Calculations on interstitial H in amorphous In-Ga-Zn oxide (In:Ga:Zn = 4:1:1) (charge -1, with H bonded to In at 1.84 Å, In at 2.11 Å, In at 2.41 Å, and 2.45 Å from the nearest O) with r²SCAN (remark: a learned potential made the glass; this method's wavenumbers just missed their lab check) yield a maximum harmonic vibrational wavenumber of H of 1488 cm⁻¹ and a Bader net charge on hydrogen of -0.46 e.

With B3LYP-D4/C-PCM, we obtain for the second intermediate in the aqueous cleavage of the Si-O bond of Si(OSi(OH)3)2F-OSi(OH)3 (a cluster model of SiO2) by water (helped by H3PO4) (3 further explicit waters, etchant at 1 mol/L, associative path; at this point: adduct) a distance between the central Si and the leaving O of 1.818 Å.

Calculations on a Fe substitutional on Hf in HZO (Pc, #7) (polar orthorhombic phase, Hf and Zr in alternate (001) planes, charge -1, spin 5/2, about C1 symmetry, nucleus: Zr with 7 O at 2.02 to 2.29 Å, 3.59 Å from the atom with the most spin) with PBEsol on HSE06 geometries yield a spin-up minus spin-down electron count in the atom's Voronoi cell of 0.013 electrons.

With PBEsol + Boltzmann transport with a constant relaxation time, we obtain for Mo5Ge3 (I4/mcm, #140) (r²SCAN geometry) (remark: the same calculation in r2SCAN missed its lab check on Hall coefficients for a constant mean free path) an ordinary RH at 295 K (H ∥ a, low-field limit, negative if electron-like) of -3.48 ×10⁻¹⁰ m³/C, an initial slope dρ_H/dB of the ordinary Hall resistivity at 295 K for B ∥ c (negative if electron-like) of 3.19 ×10⁻¹⁰ m³/C and an ordinary Hall effect (OHE) coefficient averaged over orientations at 295 K (weak field, negative for electrons) of -1.26 ×10⁻¹⁰ m³/C.

With binary-encounter-Bethe (BEB) theory on Hartree-Fock orbitals with an ωB97M-V threshold, we obtain for gaseous AlMe(acac) (name: (acetylacetonato)(methyl)aluminium) (remark: not checked against measurements) a total electron-impact ionization cross section at 50 eV of 18.3 Å², a total electron-impact ionization cross section at 70 eV of 19.4 Å², a total electron-impact ionization cross section at 100 eV of 19.0 Å², a total electron-impact ionization cross section at 200 eV of 15.2 Å², a total electron-impact ionization cross section at 500 eV of 8.99 Å² and a total electron-impact ionization cross section at 1000 eV of 5.47 Å².

With r2SCAN ΔSCF, we obtain for an O atom (neighbours Ga at 1.86 Å (which has 4 O), Zn at 1.93 Å (4 O), In at 2.03 Å (6 O); 3.53 Å from the defect) at interstitial H (charge -1; as H on metal; nearest metals Zn at 1.7 Å, Ga at 1.7 Å, Zn at 2.8 Å, Zn at 2.9 Å and Ga at 3.1 Å) in a-InGaZnO (In:Ga:Zn = 5:1:3) (remark: not checked against measurements; a learned potential made the glass; usually not the lowest form at this charge; includes a lasting rearrangement of the glass; without the cell's charged background, about 0.2 eV higher per unit of positive charge) an O 1s core-level binding energy shift relative to the O average in the defect-free film of -0.64 eV.

Calculations on the aqueous conversion of [Co(NH3)4(H2O)2]²⁺ (octahedral, quartet) to [Co(NH3)4]²⁺ (tetrahedral, quartet) (equation balanced using liquid H2O) with ωB97M-V/SMD//B3LYP-D4 with no outer waters (remark: not checked against measurements) yield a ΔG° at 25 °C of -1.7 kJ mol⁻¹.

With r²SCAN, we obtain for an O atom (bonded to 2 In and 1 Zn; 3.00 Å from the defect) at interstitial H (charge -1; as a hydroxyl; nearest metals Zn at 2.4 Å, Zn at 2.4 Å, Zn at 2.5 Å, In at 2.7 Å and Ga at 2.8 Å) in amorphous InGaZnO4 (a-InGaZnO4) (remark: not checked against measurements; a learned potential made the glass; metals trap two of the electrons, and in HSE06 such forms are almost never as stable as charge +1; includes a lasting rearrangement of the glass; without the cell's charged background, about 0.2 eV higher per unit of positive charge; with the core hole its sign may differ) an O 1s binding energy shift in the initial-state approximation, relative to the O mean in the pristine film of -0.42 eV and an O 1s binding energy shift in the initial-state approximation, relative to the same atom without the defect of 0.20 eV.

Calculations on an O atom (bonded to 3 Ga at 1.83 to 1.88 Å) in amorphous In-Ga-Zn oxide (In:Ga:Zn = 1:3:2) (defect-free, quenched sample 1) with LAK on r2SCAN geometries (remark: such values missed their lab check; a learned potential made the glass) yield a ¹⁷O C_Q of 4.92 MHz.

Calculations on the gas-phase dissociative electron attachment e⁻ + ZnEt(OH) → Zn(OH)⁻ + C2H5 with ωB97M-V//ωB97X-D3(BJ) (remark: not checked against measurements) yield a thermodynamic threshold (T = 0 K) of 1.42 eV.

Calculations on wz-AlN:Mg,Ti with 16.7% Mg and 16.7% Ti as percentages of all cation sites (0 GPa, one Al32Mg8Ti8N48 quasirandom supercell, lowest of the unconstrained ferroelectric switching paths found, 48 formula units) with r2SCAN+rVV10 yield a VTS per cation of 22.35 Å³, a transition-state c/a ratio of 1.581 and a calculated energy band gap (at the transition state) of 1.95 eV.

Calculations on a P substitutional on S in zinc-blende ZnS (lowest formation energy configuration for each q) with HSE (remark: not checked against measurements) yield an algebraically smallest eigenvalue of Pij, the elastic dipole tensor, in the 0 charge state (positive if the crystal expands) of -1.0 eV, an intermediate principal elastic dipole component, charge 0 (sign convention: positive = expansive) of 2.9 eV and a largest eigenvalue of the defect force-dipole tensor at charge 0 (positive when the defect expands the lattice) of 2.9 eV.